Calculated properties

P_Ge–H complex near the Ge(001)/GeO2 interface, 3.6 Å on the germanium side of interface no. 1 | TASK (remark: one site in one model; a metastable level in HSE06; the passivant doesn't stay bonded at the defect; the same calculation in HSE06 missed its lab check) | energy of the -1/-2 charge transition level above the valence-band maximum of germanium 0.61 eV